formula; space group; case; functional; remark; result
InHBr2; P63/mmc; -; r2SCAN+D3(BJ); -; E_f -0.45 eV/atom
LaAu2Zn2; I4/mmm; +1.5% uniaxial strain along [001]; r2SCAN+SOC; -; volume per atom 20.7 A^3/atom
cubic RuCaSrH6; F-43m, cubic; -; DFT (PBEsol); doubtful; hole effective mass (harmonic mean over directions) 8.789 mₑ
tetragonal Cs4OI2; I4/mmm, tetragonal; -; r2SCAN0; -; calculated smallest valence-to-conduction band gap at the same k-point 2.918 eV
tetragonal ScY2CuN; P4/mmm, tetragonal; -; r2SCAN meta-GGA; -; volume per atom 19.7 A^3/atom
tetragonal RhMo2Nb2Ta; I4mm, tetragonal; pressurized to 4 GPa; DFT (PBEsol); -; volume per atom 15.9 A^3/atom
Mn2CoZn; P4mm; at 2.5 GPa; DFT (PBEsol); doubtful; frequency of the lowest Γ-point optical mode (negative values denote imaginary frequencies) 170.3 1/cm
ScCo2Sn; Fm-3m; -; r2SCAN meta-GGA; without LO-TO splitting; highest optical phonon frequency at Γ 265 1/cm